Calculated properties

| crystal | case | method | remark | result |
|---|---|---|---|---|
| HO2⁻-mediated scission of Ta-N in TaO(OH)2-NHTaO(OH)2 (oxidised-surface cluster model of Ta nitride) in water, without breaking the O-O bond of HO2⁻ | 3 further explicit waters, etchant at 1 mol/L, a path on which the metal first binds the new group | ωB97M-V/C-PCM//B3LYP-D4 | this method missed its lab check; the metal has fewer neighbors than in many solids, so may react far more easily than its film; the metal may hold too few waters; ωB97M-V's barriers on metals are below measured ones; forms with a further bridge, which can be much lower, were left out | Δ‡G at 25 °C (greatest increase from the reactants or any preceding local minimum) 61.3 kJ mol⁻¹; log10(k_Eyring/s⁻¹) per bond at 25 °C with 1 mol/L etchant 2.0 |
| aqueous Si-O scission with HF2⁻ as the etching species (SiF3-OSi(OH)F2 cluster for SiO2) | 3 further explicit waters, etchant at 1 mol/L, associative path | LC-ωPBE-D3(BJ)/SMD//B3LYP-D4 | this method missed its lab check | ΔG‡ at 25 °C (maximum rise in G from the reactants or any prior on- or off-path minimum) 30.5 kJ mol⁻¹; log10(k_Eyring/s⁻¹) per bond at 25 °C with 1 mol/L etchant 7.5 |
| aqueous-phase scission of the tin–oxygen bond in Sn(OH)3-OSn(OH)3 (a molecular model for SnO2) by the F⁻ ion | 2 further explicit waters, etchant at 1 mol/L, an alternative to the lowest path found, a path on which the metal first binds the new group | ωB97M-V/SMD//B3LYP-D4 | this method missed its lab check; the metal has fewer neighbors than in many solids, so may react far more easily than its film; the metal may hold too few waters; ωB97M-V's barriers on metals are below measured ones; forms with a further bridge, which can be much lower, were left out | Δ‡G at 25 °C (greatest increase from the reactants or any preceding local minimum) 44.8 kJ mol⁻¹ |
| oxidation of SiH3-H at its Si-H bond by H2O2 with F⁻ ions in aqueous solution | 3 further explicit waters, etchant at 1 mol/L, its parts already together, multistep oxidation | PBE0-D3(BJ)/SMD//B3LYP-D4 | this method missed its lab check | Δ‡G at 25 °C (greatest increase from the reactants or any preceding local minimum) 106.2 kJ mol⁻¹; log10(k_Eyring/s⁻¹) per bond at 25 °C with 1 mol/L pre-associated etchant -5.8 |
| Si–Ge bond oxidation in SiH2(OH)-GeH3 (SiGe model cluster) by aqueous ClO⁻ | 3 further explicit waters, etchant at 1 mol/L, one-step oxidation | PBE0-D3(BJ)/SMD//B3LYP-D4 | this method missed its lab check; only the oxidant's O transfer was searched, and its Cl transfer may be much faster; ωB97M-V's barriers for Ge and SiGe are far above those from measured etch rates | Δ‡G at 25 °C (greatest increase from the reactants or any preceding local minimum) 37.9 kJ mol⁻¹; log10(k_Eyring/s⁻¹) per bond at 25 °C with 1 mol/L etchant 6.2 |
| Zr–N hydrolysis step in wet etching of surface-oxidized zirconium nitride by pure water (Zr(OH)3-NHZr(OH)3 cluster) | 3 further explicit waters, in pure water, hydrolysis | PBE0-D3(BJ)/SMD//B3LYP-D4 | this method missed its lab check; rough, as its top isn't a saddle; the metal has fewer neighbors than in many solids, so may react far more easily than its film; the metal may hold too few waters; ωB97M-V's barriers on metals are below measured ones; forms with a further bridge, which can be much lower, were left out | Δ‡G at 25 °C (greatest increase from the reactants or any preceding local minimum) 45.3 kJ mol⁻¹; log₁₀(k_TST/s⁻¹) per bond (pure H₂O, 25 °C) 4.9 |
| the aqueous cleavage of the Si-O bond of Si(OH)3-OB(OH)2 (a cluster model of borosilicate glass) by water (helped by NH3) | 3 further explicit waters, etchant at 1 mol/L, associative path | r2SCAN-D4/SMD//B3LYP-D4 | this method missed its lab check | Δ‡G at 25 °C (greatest increase from the reactants or any preceding local minimum) 47.6 kJ mol⁻¹; log10(k_Eyring/s⁻¹) per bond at 25 °C with 1 mol/L etchant 4.4 |
| aqueous Si-N scission with HF2⁻ as the etching species (SiF3-NHSi(CH3)3 cluster for SiCN) | 3 further explicit waters, etchant at 1 mol/L, an alternative to the lowest path found, associative path | LC-ωPBE-D3(BJ)/SMD//B3LYP-D4 | this method missed its lab check; rough, as a constrained structure stands in for a saddle; ωB97M-V's Si-N barriers are far below those from measured etch rates | Δ‡G at 25 °C (greatest increase from the reactants or any preceding local minimum) 41.5 kJ mol⁻¹ |
| H2O2-induced oxidation in water of the Ge–S linkage in a GeH2(OH)–SGeH3 cluster representing GeS2 | 3 further explicit waters, etchant at 1 mol/L, an alternative to the lowest path found, multistep oxidation | LC-ωPBE-D3(BJ)/SMD//B3LYP-D4 | this method missed its lab check | Δ‡G at 25 °C (greatest increase from the reactants or any preceding local minimum) 186.0 kJ mol⁻¹ |
| Si-Si bond-breaking attack of HF2⁻(aq) on the SiH(SiH3)2-SiH3 cluster model of silicon | 2 further explicit waters, etchant at 1 mol/L, an alternative to the lowest path found, associative path | ωB97M-V/C-PCM//B3LYP-D4 | this method missed its lab check | Δ‡G at 25 °C (greatest increase from the reactants or any preceding local minimum) 110.2 kJ mol⁻¹ |
| HF(aq) cleavage of the Si-O linkage in SiF3-OAl(OH)3⁻, a cluster representing Al silicate | 3 further explicit waters, etchant at 1 mol/L, associative path | ωB97M-V/C-PCM//B3LYP-D4 | this method missed its lab check; the metal has fewer neighbors than in many solids, so may react far more easily than its film; the metal may hold too few waters; forms with a further bridge, which can be much lower, were left out | Δ‡G at 25 °C (greatest increase from the reactants or any preceding local minimum) 32.5 kJ mol⁻¹; log10(k_Eyring/s⁻¹) per bond at 25 °C with 1 mol/L etchant 7.1 |
| Si–Si cleavage step in silicon wet etching by aqueous OH⁻ with N(CH3)4⁺ (cluster model SiH2F-SiH3) | 3 further explicit waters, etchant at 1 mol/L, its parts already together, associative path | ωB97M-V/SMD//B3LYP-D4 | this method missed its lab check; rough, as its top isn't a saddle | Δ‡G at 25 °C (greatest increase from the reactants or any preceding local minimum) 27.4 kJ mol⁻¹; log10(k_Eyring/s⁻¹) per bond at 25 °C with 1 mol/L pre-associated etchant 8.0 |
| water attack on cluster-modeled ZrO2 (Zr(OH)3-OZr(OH)3) with Zr-O bond rupture in aqueous solution | 4 further explicit waters, in pure water, hydrolysis | ωB97M-V/C-PCM//B3LYP-D4 | this method missed its lab check; the metal has fewer neighbors than in many solids, so may react far more easily than its film; the metal may hold too few waters; ωB97M-V's barriers on metals are below measured ones; forms with a further bridge, which can be much lower, were left out | Δ‡G at 25 °C (greatest increase from the reactants or any preceding local minimum) 59.0 kJ mol⁻¹; log₁₀(k_TST/s⁻¹) per bond (pure H₂O, 25 °C) 2.5 |
| aqueous-phase scission of the molybdenum–oxygen bond in MoO2(OH)-OMoO2OH (a molecular model for MoO3) by the F⁻ ion | 1 further explicit water, etchant at 1 mol/L, a path on which the metal first binds the new group | ωB97M-V/C-PCM//B3LYP-D4 | this method missed its lab check; the metal has fewer neighbors than in many solids, so may react far more easily than its film; the metal may hold too few waters; with so few waters the barrier may be far off; ωB97M-V's barriers on metals are below measured ones; forms with a further bridge, which can be much lower, were left out | Δ‡G at 25 °C (greatest increase from the reactants or any preceding local minimum) 42.4 kJ mol⁻¹; log10(k_Eyring/s⁻¹) per bond at 25 °C with 1 mol/L etchant 5.4 |
| the aqueous cleavage of the Si-O bond of Si(OSiH3)(CH3)2-OSiH3 (a cluster model of a low-k organosilicate) by HF with HCl | 3 further explicit waters, etchant at 1 mol/L, its parts already together, associative path | LC-ωPBE-D3(BJ)/SMD//B3LYP-D4 | this method missed its lab check | Δ‡G at 25 °C (greatest increase from the reactants or any preceding local minimum) 80.9 kJ mol⁻¹; log10(k_Eyring/s⁻¹) per bond at 25 °C with 1 mol/L pre-associated etchant -1.4 |
| H2O2-induced oxidation in water of the Cd–Te linkage in a Cd(OH)(H2O)2–TeH cluster representing CdTe | 3 further explicit waters, etchant at 1 mol/L, a second alternative to the lowest path found, multistep oxidation | PBE0-D3(BJ)/SMD//B3LYP-D4 | this method missed its lab check; rough, as a constrained structure stands in for a saddle; the metal has fewer neighbors than in many solids, so may react far more easily than its film; the metal may hold too few waters; ωB97M-V's barriers on metals are below measured ones | Δ‡G at 25 °C (greatest increase from the reactants or any preceding local minimum) 94.6 kJ mol⁻¹ |